DFT results

Compound; Case; Method; Remark; Arrhenius activation energy of the reaction from the adsorbed state (250 °C) [eV]; Log10 of the prefactor of the reaction from the adsorbed state in s⁻¹ (250 °C); Log10 of the rate constant of the reaction from the adsorbed state in s⁻¹ (250 °C); Log10 of the reverse rate constant in s⁻¹ (250 °C); Arrhenius activation energy of desorption of the gaseous product (250 °C) [eV]; Log10 of the prefactor of desorption of the gaseous product in s⁻¹ (250 °C)
amorphous SiO₂ with 4.1 OH/nm²; "reaction O-H* + Ru(acac)3 → O-Ru(acac)2* + Hacac (Ru(acac)3 = tris(acetylacetonato)ruthenium) at a full inhibitor layer of bis(dimethylamino)dimethylsilane (bound by SiMe2(NMe2)2 + H* → SiC4H12N* + C2H7N; 2.1 per nm²), less one molecule per cell,, surface cell area 1.45 nm², p = 10 Pa"; transition-state theory on r2SCAN+rVV10; "not checked against measurements; one patch of a glass that a learned potential made; the reference layer relaxed to a lower form; the slab has a lower form; with estimated vibrations"; 1.31; 10.6; -2.0; 7.1; 1.13; 17.7